Within DD-RSH-CAM, the point defect Pt_i in 1T-hafnium disulfide (No. 164) is found to have a distance between Pt and its nearest neighbor S in the +4 charge state of 2.41 Å, a distance between Pt and its nearest neighbor S in the +3 charge state of 2.41 Å, a distance between Pt and its nearest neighbor S in the +2 charge state of 2.38 Å and a distance between Pt and its nearest neighbor S in the 0 charge state of 2.35 Å.